* tetragonal MgCaTe2 (space group P4/mmm): HSE06 calculated electronic band gap 0.74 eV
* cubic TiIr7 (space group Fm-3m), -1% (001) biaxial strain: HISS+SOC calculated electronic band gap 0.00 eV
* tetragonal FeMn3Al2 (space group P4/mmm): HSE06 calculated electronic band gap 0.00 eV
* orthorhombic YAuSSe (space group Cmm2): evGW0@PBEsol calculated minimum direct band gap 1.059 eV
* Nb2Ag (space group P4/nmm): MACE-MPA-0 (machine-learned potential) volume per atom 18.3 Å3/atom
* cubic strontium chloride: r²SCAN (remark: without LO-TO splitting) maximum zone-center phonon frequency (no LO-TO splitting) 185 cm⁻¹
* tetragonal Ta2Co (space group I4/mcm), -2% (110) biaxial strain: PBEsol+DMFT largest lasting magnetic moment of any d shell in the paramagnetic regime 0.091 μ_B, largest instantaneous d-shell magnetic moment 1.431 μ_B, effective mass enhancement 1.077
* Li3NbS3Te (space group R3m): PBEsol (remark: without LO-TO splitting) maximum zone-center phonon frequency (no LO-TO splitting) 475 cm⁻¹
* orthorhombic Ca4MgTe4S (space group Immm): HISS calculated electronic band gap 2.78 eV
* hexagonal BaPtGa (space group P6_3/mmc), lattice fixed to that of SrPtGa: r²SCAN electrical resistivity at 300 K 28.5 micro-ohm cm
* InGa3N2As2 (space group P3m1): PBEsol min. optical phonon freq. at Γ (imag. as negative) 29.40 cm⁻¹
* Si5C3 (space group I-42m), +1.5% uniaxial strain along [001]: MS-PBEl E(ε) − E(0) 2.081 meV per atom, σ (uniaxial, tension positive) 3.631 GPa